Calculated properties

When monoclinic CuScSe$_2$ (P2$_1$/m) (temperature: 300) is calculated with PET-MAD, anharmonic (SCPH), on a structure that the potential relaxed and DFT didn't, the degree of anharmonicity σ at 300 K from SCPH with a machine-learning interatomic potential, neglecting zero-point vibrations is 0.29.
We ran DFT-HSE06 on rhombohedral LiMgH$_3$ (R3c) and found that its theoretical bandgap energy is 5.15 eV.
We ran DFT-r2SCAN on tetragonal LiCrS$_2$ (I4$_1$/amd) and found that its electron effective mass m* is 0.29 m_e.
When monoclinic Na$_2$MgSiS$_4$ (Pc) is calculated with G₀W₀@r2SCAN, the theoretical smallest vertical QP gap minus fundamental QP gap (G₀W₀ without e–h interaction) is 0.27 eV.
We ran DD-RSH-CAM with spin-orbit coupling on monoclinic In$_3$ICl$_2$ (C2/m) and found that its theoretical E$_g$^dir − E$_g$ (DD-RSH-CAM) is 0.05 eV.
When epsilon-VO(PO4) (Cc) is calculated with DFT-r2SCAN, the largest squared coupling factor of the longitudinal thickness mode is 19.2 %, the maximum longitudinal piezoelectric strain coefficient is 20.4 pC/N, the maximum longitudinal piezoelectric stress coefficient is 1.10 C/m2, the max. clamped-film piezoelectric constant e31,f is 0.83 C/m2, the piezoelectric voltage coefficient g$_{33}$ along the direction of its maximum is 195.7 mV m/N and the highest thin-film figure of merit for energy harvesting (e31,f²/ε) is 6.7 GPa.
Measurements on TiN (Fm-3m) find a plasma energy of 7 eV. When rock-salt TiN (Fm-3m) is calculated with DFT-r2SCAN, the phonon contribution to the resistivity at T = 300 K along the best-conducting axis is 16.49 uOhm cm, the resistivity anisotropy ρ$_{max}$/ρ$_{min}$ is 1.00, the ρ$_{ph}$(77 K) from Ziman's formula with r2SCAN is 1.19 uOhm cm, the temperature coefficient of the phonon-limited resistivity at 300 K in r2SCAN is 0.435 % per K, the Drude relaxation time at 300 K (r2SCAN) is 4.8 fs and the r2SCAN plasma frequency is 7.86 eV.
We ran DFT-r2SCAN on tetragonal TlLaMo$_2$O$_8$ (I$\bar{4}$) and found that its formation enthalpy is -2.43 eV atom⁻¹.